First-principles data

Formula  Symmetry  Functional  Effective density of states for holes at T = 300 K [cm⁻³]  Valence-band separation Ev1 − Ev2 within the VBM spin channel [eV]  Absolute VBM↑–VBM↓ separation [eV]
Rb2BaPuF8  I-4m2  r²SCAN  1.2e+21  0.14  1.80
VTiO₄  C222₁, No. 20  r2SCAN+U  2.4e+19  0.07  1.51
MoTl₂F₆  P-3m1, No. 164  r2SCAN+U  1.4e+21  0.00  1.57
C₆H₁₂K₂MnN₈O₁₆  P-1, No. 2  r2SCAN+U+rVV10  4.5e+20  0.38  0.59
MoTl₃Li₂F₉  P-3m1, No. 164  r2SCAN+U  6.1e+20  0.00  0.52
C₂₂H₂₄N₄NiO₈  P-1, No. 2  r2SCAN+rVV10  8.4e+19  0.29  0.12
MnOF  P41212  r2SCAN+U  2e+20  0.00  0.64
FrNp2O6  P-1  r²SCAN  1.1e+21  0.26  0.05